First-principles data

* PbCdTe<sub>2</sub> (space group R-3m, rhombohedral): DFT (PBEsol) volume 30.0 Å3/atom